Calculated properties

r2SCAN+rVV10 predicts that 2H-stacked WSe₂ (P63/mmc) in which bromine substitutes for 1.56% of the selenium atoms (impurity density 5.0×10²⁰ cm⁻³) (bulk layered material, dopants in the neutral charge state, periodically repeated, pristine-host r2SCAN+rVV10 cell parameters, 3m point symmetry at the dopant site) (remark: not checked against measurements) has an average distance from Br to its nearest neighbors of 2.621 Å, a Br offset from the regular lattice position of 0.09 Å and a mean nearest-neighbour distance at the substitution site in the pristine host of 2.533 Å.